Computed values

We ran r²SCAN on Ca$_{10}$Sn$_6$F (I$\bar{4}$2m) and found that its shear modulus is 25.0 GPa, its Young's modulus is 61.6 GPa, its Poisson ratio is 0.23, its density is 3.74 g/cm³, its hydrostatic bulk modulus is 37.6 GPa and its universal anisotropy index is 0.49.

We ran r²SCAN on Zr$_5$Ge$_4$ (P6$_3$/mcm) and found that its elastic constant (C11) is 256 GPa, its elastic constant (C12) is 78.3 GPa, its elastic constant (C13) is 69.9 GPa, its elastic constant (C33) is 224 GPa and its elastic constant (C44) is 83.6 GPa.

When FeCoPt$_2$ (P4/mmm) is calculated with r²SCAN, the states at the Fermi level is 0.42 per eV per atom.

We ran r2SCAN+rVV10 on K$_3$TlI$_4$ (I4/mmm) and found that its energy above hull is 5 meV/atom, its cohesive energy is 2.81 eV/atom, its density is 4.03 g/cm³ and its formation energy with spin-orbit coupling is -1.414 eV/atom.

We ran r2SCAN+rVV10 on Ba$_3$Al$_2$Bi$_4$ (C2/c) and found that its mean Bader basin volume (Ba) is 31.5 Å³, its mean Bader basin volume (Al) is 13.9 Å³ and its mean Bader basin volume (Bi) is 54.4 Å³.

We ran r2SCAN+U on NiGaTeO$_6$ (P$\bar{3}$1c) and found that its gap slope with pressure is -21.1 meV/GPa, its calculated gap slope with log volume is 3.00 eV, its calculated least direct gap slope with log volume is 3.10 eV, its log moment slope with log volume is 0.25 and its hydrostatic bulk modulus is 142 GPa.

When VIrGa (P$\bar{6}$2m) is calculated with r²SCAN, the bulk modulus is 209 GPa.

When La$_3$Ga$_3$Al$_8$ (Immm) is calculated with r²SCAN, the shear modulus is 46.8 GPa, the Young's modulus is 115 GPa, the Poisson ratio is 0.22, the density is 4.75 g/cm³, the hydrostatic bulk modulus is 69.4 GPa and the universal anisotropy index is 0.30.

We ran r²SCAN on Zr$_4$W$_3$ (P6/mmm) and found that its interband ε2 (3 eV) is 17 and its interband ε2 (5 eV) is 11.

We ran r2SCAN+U on Ag2Mn2Fe(PO4)3 (C2) and found that its energy of formation is -2.08 eV per atom.

When Pd$_6$Sb$_2$As (P$\bar{6}$2m) is calculated with r²SCAN, the nearest neighbours (Pd–As) is 2.59 Å and the nearest neighbours (Pd–Sb) is 2.66 Å.

We ran r²SCAN on YNiPd2Ga4 (R-3m) and found that its electrons per atom (filled shells, Y 4d) is 2.1, its band centre from the Fermi level (filled shells, Y 4d) is -2.21 eV, its electrons per atom (filled shells, Ni 3d) is 8.9, its band centre from the Fermi level (filled shells, Ni 3d) is -2.01 eV, its electrons per atom (filled shells, Pd 4d) is 9.2 and its band centre from the Fermi level (filled shells, Pd 4d) is -3.82 eV.

We ran r²SCAN on Nd$_2$PdGa$_{12}$ (P4/nbm) and found that its resistivity times mean free path along worst axis is 49.3 ×10⁻¹⁶ Ω m².

We ran r²SCAN on Hf$_2$N$_2$S (Immm) and found that its electron density of states mass is 1.1 m_e, its effective density of conduction states at 300 K is 2.9e+19 per cm³, its distance to the next conduction band is 0.07 eV, its hole mass is 0.57 m_e, its hole density of states mass is 0.97 m_e and its effective density of valence states at 300 K is 2.4e+19 per cm³.

When ordered Zr$_{0.25}$Ti$_{0.75}$Se$_2$ (R$\bar{3}$m) is calculated with r2SCAN+rVV10, the states at the Fermi level per eV per atom of its element (Zr 4d) is 0.096, the states at the Fermi level per eV per atom of its element (Ti 3d) is 0.19 and the states at the Fermi level per eV per atom of its element (Se 4p) is 0.051.

When Ti$_2$Mn$_3$Ge (R$\bar{3}$m) is calculated with r2SCAN+SOC, the spin magnetisation is 0.14 T.